| Compound | System | Theory | Shortest bond from adsorbate N to surface Ru [Å] |
|---|---|---|---|
| atomic N adsorbed on Ru(0001) precovered with 7.9 F per nm² | 1.02 nm² cell | rev-vdW-DF2 | 1.91 |